Calculated properties

Sc₅Al₃N₈ in Immm
functional: PET-OMAD-S (machine-learned potential)
lowest Γ-point phonon frequency excluding acoustic modes (imaginary reported as negative): 97.34 1/cm

MgHgBeS₃ in Imm2
functional: HSEsol+SOC
lowest Γ-point phonon frequency excluding acoustic modes (imaginary reported as negative): 44.38 1/cm